{"formula": "rutile SnO2", "sg": "P42/mnm", "case": "Ga on Sn's site, net spin 2 μB at charge +1 and 1 μB at charge 0, in a metastable form at charge 0", "xc": "HSE06 + one-dimensional multiphonon theory", "remark": "the carrier changes its orbital on the way; from an extrapolated curve; such values missed their lab check badly, and real capture can be far faster", "direct multiphonon capture cross-section at 300 K (hole capture at charge 0) [cm²]": 9.8e-17, "direct multiphonon capture cross-section at 150 K (hole capture at charge 0) [cm²]": 1.2e-17, "direct multiphonon capture cross-section at 450 K (hole capture at charge 0) [cm²]": 2.6e-16, "direct multiphonon capture coefficient at 300 K (hole capture at charge 0) [cm³/s]": 9.7e-10, "activation energy of the capture cross-section near 300 K (hole capture at charge 0) [eV]": 0.07}